Calculated properties

At the HSE level, Si4Ge3Sn in Cm (remark: doubtful) shows a computed band gap of 0.31 eV.
According to PET-MAD-S 1.6 (machine-learned potential), Mg2HgO3 in P42/mmc (remark: without LO-TO splitting) has a highest zone-center phonon frequency of 656 cm⁻¹.
According to GGA-PBEsol, SrPbTeO6 in P312 has a formation energy of -1.56 eV per atom.
At the GGA-PBEsol level, Ba2TaSnO6 in P4/mmm shows a lowest optical phonon at the zone centre (negative if imaginary) of -36.32 cm⁻¹.